Calculated properties

According to rVV10, Bi substituting for Hf in HfSnPt2Se8 (P2/m) (1 in 4) has a calculated electronic gap between occupied and empty levels of 0.000 eV.

According to HSE, a neutral Pd monovacancy (V_Pd) (site 1 of 2) in NiPd3S4 (P4_2/m) (32-atom host supercell) has a calculated largest spacing between adjacent energy levels near the Fermi level of 0.828 eV and a calculated electronic gap between occupied and empty levels of 0.000 eV.

According to LAK, Bi2Hf2CdMg (Cmcm) has a N(E) within ~0.4 eV of EF of 0.428 states/eV per atom.

According to PET-OMat-S (machine-learned potential), a neutral Ag vacancy (site 3 of 3) in Ag2SnSe3 (Fdd2) (24-atom cell, from the pure elements) has a formation energy of 0.66 eV.

According to HSE, a (110)-oriented surface of monoclinic hafnium(IV) oxide (film thickness 10.8 Å) has an IP of 6.82 eV.

At the HSE12 level, a (11-20)-oriented surface of Ce2N2Se (P-3m1) (film thickness 3.9 Å) shows a calculated band gap Eg of 2.89 eV.

At the HSE level, a neutral Th monovacancy (V_Th) in Ir2ThGe2 (P4/nmm) (40-atom host supercell) shows a N(E) within ~0.4 eV of EF of 0.351 states/eV per atom.

According to r²SCAN, a (110)-oriented surface of Sn4AuSb3 (Pmn2_1) (film thickness 12.0 Å) has an avg. NN distance rNN of 2.714 Å, a slab thickness between the outermost nuclei of 11.20 Å and a minimum atomic pair distance r_min of 2.611 Å.

According to GGA-PBEsol, a (110)-oriented surface of W5Ta (C2/m) (film thickness 9.0 Å) has an electron work function of 4.18 eV.

At the HSE level, Bi3GaAl2Cs3H3 (R3) shows a formation energy from the elements of -0.33 eV/atom.

At the HSE level, the (11-20) surface of CoNi5 (P-6m2) (6.1 Å film) (remark: doubtful: it includes the strain energy of another functional's geometry) shows a surface energy per unit area of 1.52 J/m2.

According to r²SCAN, substitutional Mn on the Ni site (Mn_Ni) in Zn3Ni2Ge (Fd-3m) (on 1 of 8 sublattice sites) has a substitutional energy of 0.83 eV.